First-principles data

Task: estimate the r2SCAN result for tetragonal YPtGa6 in P4/mmm.
Answer: real permittivity ε′ at 633 nm -3.0 and imaginary part of the dielectric function at 633 nm 26

Task: estimate the r2SCAN result for hexagonal Gd3ZnAlS7 in P63.
Answer: DOS effective mass md* of the conduction band 13 mₑ, conduction band effective density of states Nc at 300 K 1.2e+21 per cm³, energy difference from the first conduction band to the next with the same spin 0.01 eV, hole effective mass 1.2 mₑ, hole DOS mass mdh 1.6 mₑ and VB effective density of states at 300 K 5.1e+19 per cm³

Task: estimate the r2SCAN result for MgCd2OsO6 in P21/c.
Answer: volume 11.3 Å³ per atom

Task: estimate the r2SCAN result for hexagonal Pt2Zn3Sn2 in P63/mmc.
Answer: CIELAB lightness 79, CIE a* 3, b* coordinate in CIELAB colour space 0.00 and CIELAB chroma C* 3

Task: estimate the r2SCAN result for trigonal Ta3V2W4 in P-3m1.
Answer: Fermi-level density of states 0.88 per eV per atom

Q: What does r2SCAN give for Sc2WSi2 in P4/mbm?
A: The real permittivity ε′ at 633 nm is 8.0 and the imaginary part of the dielectric function at 633 nm is 17.

Task: estimate the r2SCAN result for orthorhombic TaVB2 in Amm2.
Answer: dNN(B–B) 1.83 Å, dNN(V–B) 2.30 Å and dNN(Ta–B) 2.34 Å

Task: estimate the r2SCAN+rVV10 result for trigonal PbAm3I8 in P3m1.
Answer: DOS effective mass md* of the conduction band 0.57 mₑ, conduction band effective density of states Nc at 300 K 1.1e+19 per cm³, energy difference from the first conduction band to the next with the same spin 0.75 eV, ΔE from CBM to opposite-spin CBM 0.00 eV, hole effective mass 3.3 mₑ and hole DOS mass mdh 3.3 mₑ

Q: What does r2SCAN+rVV10 give for triclinic C12H12Br2N2Zn in P-1?
A: The elastic stiffness C45 is 2.7 GPa, the elastic stiffness C46 is -0.1 GPa and the elastic stiffness C56 is 0.4 GPa.

Q: What does r2SCAN+rVV10 give for orthorhombic Ba3Pd2P3 in Cmcm?
A: The absorption cross section per particle volume (C_abs/V) for a small sphere immersed in water, 400 to 700 nm is 13 μm²/μm³ and the absorption cross section per particle volume (C_abs/V) for a small sphere immersed in water, 700 to 1350 nm is 5.9 μm²/μm³.

Task: estimate the HSE06 result for Li2BaCoO4 in I-42m.
Answer: maximum magnitude of the atomic-sphere moment μ(Co) 3.10 μ_B and maximum magnitude of the atomic-sphere moment μ(O) 0.36 μ_B

Task: estimate the r2SCAN+rVV10 result for C3H2F3N3S in P21/c.
Answer: electron effective mass m* 14.00 mₑ